First-principles data

| Crystal | Symmetry | Theory | Result |
|---|---|---|---|
| Li4UF8 | Pnma | r2SCAN+U | average Bader volume of Li 2.9 Å^3; average Bader volume of U 15.4 Å^3; average Bader volume of F 14.2 Å^3 |
| C8H16CaO9P2 | C2/c | r2SCAN+rVV10 | average Bader volume of Ca 11.9 Å^3; average Bader volume of H 4.3 Å^3; average Bader volume of C 11.1 Å^3; average Bader volume of P 3.5 Å^3; average Bader volume of O 17.5 Å^3 |
| FeCo5 | C2/m | r2SCAN meta-GGA | average Bader volume of Fe 10.6 Å^3; average Bader volume of Co 11.1 Å^3 |
| La2Co3NiP4 | P-4m2 | r2SCAN meta-GGA | average Bader volume of La 18.8 Å^3; average Bader volume of Co 11.8 Å^3; average Bader volume of Ni 12.3 Å^3; average Bader volume of P 16.6 Å^3 |